MoBa3O6 in C2/m by HSE06 -> calculated widest gap in the density of states around EF 3.325 eV, calculated HOMO-LUMO energy gap ΔEHL 3.325 eV
Sn3Hf5 in P63/mcm, neutral boron interstitial, 32-atom cell by PBEsol -> near-Fermi-level density of states (DOS, window half-width ≈ 0.4 eV) 0.568 states/eV per atom
CsPbBiCl6 in P312, (11-20) surface, 11.0 Å film by PBEsol -> E_vac − E_VBM 6.99 eV
G-phase Al16Ni7Ti6, cobalt-on-nickel substitution (site 1 of 2), 1 in 7 by optB88-vdW -> near-Fermi-level density of states (DOS, window half-width ≈ 0.4 eV) 0.428 states/eV per atom